DFT results

germanium dangling bond with two Si back-bonds and one Ge back-bond near the SiO2/Si0.25Ge0.75(001) interface, Si0.25Ge0.75 relaxed, 0.9 Å into the Si0.25Ge0.75 from interface 1, total charge 0, reaction: Ge• + H2O → Ge-OH + H by r²SCAN+rVV10 (remark: one path at one site in one model; the released atom ends up bonded, not free; the products have a lower arrangement; not checked against measurements) → reverse barrier 0.46 eV, ΔE_rxn 0.51 eV
hydrogen-terminated silicon (110) with one Si-H bond per top-layer atom, etch step (*Si)Si(OH)3 + HF(g) → *SiH + SiF(OH)3(g) (HF breaking the last Si-Si back bond; once the site has reacted with 2 H2O), supercell cross-section 1.25 nm² by RPBE//r²SCAN+rVV10 (remark: r2SCAN+rVV10 missed its lab check on barriers; may include the relief of strain in an etched pit) → backward activation energy E_a,b (adsorbed products as reference) 4.80 eV
α-cristobalite SiO2(101) with a single-silanol density of 4.9 nm⁻², reaction O-Mg(C5H5)* + N2H4 → O-Mg(NHNH2)* + CpH (co-reactant's ligand exchange; following O-H* + MgCp2 → O-Mg(C5H5)* + CpH; the grafted Mg is bonded to one O and one OH of the surface), slab area 1.63 nm² per cell by HSE06-D3(BJ)//r²SCAN+rVV10 with a ωB97M-V cluster correction (remark: r2SCAN+rVV10 missed its lab check on barriers; a lower path may exist; other bonds change too) → reverse energy barrier from the product state before desorption 0.82 eV, effective barrier with desorption included (largest climb from any state to a later one along the reaction path) 1.38 eV
normal Si–Si bond in the vicinity of the Si0.75Ge0.25(001)/SiO2 interface (Si0.75Ge0.25 at the in-plane lattice constant of Si), 1.6 Å into the Si0.75Ge0.25 from interface 1, total charge 0, reaction: Si-Si + H2S → Si-SH + H-Si by r2SCAN meta-GGA (remark: one path at one site in one model; an end point may not be fully relaxed; more than one step, with one saddle converged; the products have a lower arrangement; not checked against measurements) → reverse barrier 0.98 eV
H-covered AlN(0001) surface, reaction N2H4(g) + H* → N2H3* + H2(g) (exchange with a surface group; the molecule's H atom bonds to the surface group's H atom, and the rest of the molecule stays on the surface) at a surface Al atom, one top atom in four left bare, the rest capped with H, 1.00 nm² cell by HSE06-D3(BJ)//r²SCAN+rVV10 (remark: not checked against measurements; other bonds change too) → reverse energy barrier from the product state before desorption 0.59 eV
otherwise bare GaN(10-10), reaction Ga(CH3)3(g) + NH2* → NH(Ga(CH3)2)* + CH4(g) (exchange with a surface group; the two bonds swap partners) at a surface Ga atom, next to an H-covered N atom, in-plane cell area 1.32 nm² by ωB97M-V//r²SCAN+rVV10 (remark: not checked against measurements; a higher saddle may lie on the way; the saddle covers only a later part of the step; the saddle covers only part of the step) → energy barrier of the reverse surface reaction, from adsorbed products 0.50 eV
germanium dangling bond with two Si back-bonds and one Ge back-bond near the SiO2/Si0.5Ge0.5(001) interface, Si0.5Ge0.5 relaxed, 1.4 Å into the Si0.5Ge0.5 from interface 1, total charge +1, reaction: Ge-H → bare Ge + H in a nearby bond by r2SCAN meta-GGA (remark: one path at one site in one model; the same calculation in HSE06 missed its lab check) → reverse barrier 0.47 eV
hydroxylated β-Ga2O3(010), with 5.8 terminal OH and 5.8 bridging OH per nm², etch step *Ga + *OH + HBr(g) → *Ga-Br + H2O(g) (HBr turning OH into H2O), 1.37 nm² cell by rev-vdW-DF2//r²SCAN+rVV10 (remark: not checked against measurements; a barrierless path may exist; a higher saddle may lie on the way; the saddle covers only a later part of the step; the saddle covers only part of the step) → backward activation energy E_a,b (adsorbed products as reference) 0.56 eV
H/4H-SiC(000-1) at a coverage of one H on every surface C site, etch step (*Si)CH3 + *Si-H → *Si-*Si + CH4(g) (CH4 leaving, with a neighbour's H; once the site has reacted with 2 H2), supercell cross-section 0.98 nm² by r²SCAN+rVV10 (remark: this method missed its lab check on barriers; may include the relief of strain in an etched pit; on the hexagonally stacked one of this polytype's two terraces; other bonds change too) → backward activation energy E_a,b (adsorbed products as reference) 2.32 eV
uncovered InP(110) surface, reaction Ti(NMe2)4 → Ti(NMe2)3* + NMe2* (dissociative adsorption), periodic surface cell, 1.47 nm² by HSE06-D3(BJ)//r²SCAN+rVV10 (remark: r2SCAN+rVV10 missed its lab check on barriers; a higher saddle may lie on the way; the saddle covers only a later part of the step; the saddle covers only part of the step; the saddle may be that of another motion) → reverse barrier 0.11 eV
unpassivated In0.5Ga0.5As(110) surface, etch step *InF + HF(g) → *InF-F + H (on 1 As) (HF splitting its H-F bond; once the site has reacted with 1 HF), supercell cross-section 1.46 nm² by r²SCAN+rVV10 (remark: not checked against measurements; a higher saddle may lie on the way; other bonds change too; the alloy is an ordered stand-in; the product isn't quite the equation's; the saddle covers only a later part of the step; the saddle covers only part of the step) → reverse barrier 0.46 eV
V_O near the interface of HfO2/SiO2 on Si0.5Ge0.5(001) pseudomorphically strained to Si, 0.3 Å into the Si0.5Ge0.5 from interface 1, the upper (001) face of Si0.5Ge0.5 against SiO2, total charge +1, reaction: Si-H-Si → Si-Si + H on a nearby anion by HISS (remark: one path at one site in one model; the products have a lower arrangement; not checked against measurements) → reverse barrier 1.55 eV, ΔE_rxn 0.85 eV
amorphous Si2N2O with 1.7 NH2, 3.4 OH and 3.4 NH per nm², reaction NH2* + H2S → SH* + NH3 (surface group's replacement), slab area 1.18 nm² per cell by r²SCAN+rVV10 (remark: not checked against measurements; a higher saddle may lie on the way; its edge-sharing tetrahedra may be unusually reactive; one patch of a glass that a learned potential made; the by-product is still bonded) → reverse energy barrier from the product state before desorption 0.18 eV